[HSE06 ΔSCF] structural model 3 of SiO2 on (001)-oriented Si, Si atom (bonded to 1 Cl at 2.07 Å and 3 Si at 2.30 to 2.37 Å; bonded to the added Cl; 0.9 Å into the Si from the interface) at a Si dangling bond (backed by three Si, a centre of the Pb family) with added Cl (charge 0; 0.2 Å into the Si from the interface) in a stack (remark: atoms' shifts narrowly missed their lab check; one small model of the interface; the frozen core made Si's shifts 12% too large in test molecules): ΔBE (Si 2p, same atom, with defect minus without) = 0.72 eV